C6H14P4O4Te2 (P-1, no. 2), +2.4% biaxial strain in the (001) plane by TASK (remark: doubtful) → hole mass (harmonic mean over directions) 2.991 m_e
As2NaSn2 (R-3m, no. 166), +1.5% uniaxial strain along [1-100] by rev-vdW-DF2 → density of states within about 0.2 eV of the Fermi level 0.322 states/eV per atom
Ge3Si2C (Cm), +2% biaxial strain in the (001) plane, other dimensions held by GFN1-xTB (tight binding) (remark: doubtful: the gap is so narrow that the bands may be crossed or inverted) → theoretical smallest direct gap 0.252 eV
O8PbS2Zn (P-3, no. 147), on the lattice of BaZnS2O8 by LDA → theoretical band gap 4.23 eV
Zr4V4SiGe3 (Pm) by BLYP → density of states within about 0.4 eV of the Fermi level 0.714 states/eV per atom
Mg3MnO4 (Pmmm, no. 47) by LDA → mean electron mass 2.11 electron masses
BaLuCuAlO5 (P4mm), on the lattice of BaLuCuFeO5 by MVS → density of states within about 0.2 eV of the Fermi level 0.086 states/eV per atom
Ge4VW (C2/m, no. 12), -1.6% biaxial strain in the (100) plane by LDA → density of states within about 0.2 eV of the Fermi level 0.377 states/eV per atom
AgCu3Rh2 (P4/mmm, no. 123) by PBEsol+DMFT → largest lasting moment of a d shell in the paramagnet 0.277 μB, largest instantaneous moment of a d shell 1.216 μB, mass enhancement of the quasiparticles 1.307
C2PbSeTi4 (P-6m2, no. 187), on the lattice of Zr4PbC2Se by PBEsol+DMFT → theoretical band gap 0.00 eV
Ag2Li2S4Ti (I-42m, no. 121), -2% uniaxial strain along [001] by PBE0 → theoretical smallest direct gap 3.874 eV, median energy of the optical transitions 6.682 eV
CuFe5Se8 (F-43m) by PBEsol (remark: doubtful) → density of states within about 0.4 eV of the Fermi level 0.717 states/eV per atom, spin polarisation near the Fermi level -28.22 %, largest spin moment on one atom 1.019 μB